Calculated properties

At the transition-state theory on ωB97M-V//r2SCAN+rVV10 level, the reaction WF6 → WF5* + F* (opening one of the surface's Si-O bonds) on OH-terminated amorphous SiO$_2$ (4.1 OH nm⁻²) (1.45 nm² cell, gas at 10 Pa) (remark: r2SCAN+rVV10 missed its lab check on sticking probabilities; one patch of a glass that a learned potential made; the product can fall back, so it assumes a further step that takes 1 s; the slab has a lower form; with estimated vibrations) shows a log10 of the net rate per site in s⁻¹, ignoring competing reactions (150 °C) of -5.1, a log10 of the net rate per site in s⁻¹, ignoring competing reactions (250 °C) of -4.6, a log10 of the net rate per site in s⁻¹, ignoring competing reactions (350 °C) of -5.8 and a log10 of the net rate per site in s⁻¹, ignoring competing reactions (450 °C) of -7.0.